{"compound": "BaCaFeF7", "space_group": "P2/c", "method": "r²SCAN+U", "Pugh's ratio B/G": 2.45, "longitudinal sound velocity [km s⁻¹]": 4.79, "transverse elastic wave velocity vt [km s⁻¹]": 2.46, "average sound speed v_avg [km s⁻¹]": 2.76, "T_Debye [K]": 339, "minimum lattice thermal conductivity [W/(m·K)]": 0.92}